| Crystal | Symmetry | Case | Functional | Remark | Result |
|---|---|---|---|---|---|
| CuFePt | Imm2, No. 44 | (100)-oriented surface, 6.7-Å-thick slab | PBEsol | - | DOS near EF (about ±0.2 eV) 0.709 states/eV per atom; spin polarization near EF -45.73 %; largest local magnetic moment (spin contribution) 3.127 μ_B |
| CuMn4S8 | F-43m, No. 216 | (001)-oriented surface, 9.2-Å-thick slab | r2SCAN | not the ground state | specific surface energy 0.37 J/m^2 |
| RbVBr3 | - | (10-10) film, about 13 Å thick, with Cs for the outermost Rb | r2SCAN | - | largest local magnetic moment (spin contribution) 2.643 μ_B |
| Si2Zr | C2/c, No. 15 | vanadium at the Zr position, 1 of 10 replaced | PET-OMAD-S (machine-learned potential) | - | ΔE_sub 1.56 eV |
| O5TiW | Cm, No. 8 | - | r2SCAN | - | volume per atom 13.2 Å^3/atom |
| Mo4Cr | I4/m | (110) surface, 9.7 Å film | HSE06 | doubtful: it includes the strain energy of another functional's geometry | specific surface energy 3.57 J/m^2 |
| Br4CsLi2Rb | Amm2, No. 38 | - | HSE06 | - | lattice parameter a 7.798 Å; cell parameter along the b axis 4.434 Å; length of lattice vector c 15.59 Å |
| Gd2O7V2 | P-1, No. 2 | v_V[0] (4-fold site), 44-atom supercell | PBEsol | not the ground state | net spin magnetisation per cell 59 μ_B; largest local magnetic moment (spin contribution) 6.856 μ_B |
| AuKPRb | Ama2, No. 40 | As_P, 1 of 8 replaced | r2SCAN+rVV10 | - | calculated largest energy gap near the Fermi level 1.157 eV; calculated ε(lowest unoccupied) − ε(highest occupied) 1.157 eV |
| AgAl2Sc2 | P4/mbm, No. 127 | Ag_Sc[0], 30-atom supercell | LDA | - | DOS near EF (about ±0.4 eV) 0.702 states/eV per atom |
| Ge5La8Si | I-4, No. 82 | N_i[0], supercell size: 28 atoms, reference: pure elements | HSE06 | doubtful: it includes the strain energy of another functional's geometry | defect formation enthalpy ΔHf -0.80 eV |
| BRu | P63/mmc, No. 194 | (10-10)-oriented surface, 9.8-Å-thick slab | SG4 | - | calculated Eg 0.00 eV |
| PbTe2 | Pa-3 | (001) surface, 11.4 Å film | PBEsol | - | specific surface energy 0.20 J/m^2 |
| Hg3SeTe5Zn3 | Pm, No. 6 | Hg_Zn[0] (site 2 of 3), supercell size: 24 atoms, reference: pure elements | PBEsol | - | defect formation enthalpy ΔHf 0.63 eV |
| LaBiO3 | R-3 | - | HSE06 | - | calculated minimum direct band gap 4.308 eV |
| LaMgSn | P4/nmm, No. 129 | (100)-oriented surface, 18.4-Å-thick slab | LDA | doubtful: it includes the strain energy of another functional's geometry | specific surface energy 1.07 J/m^2 |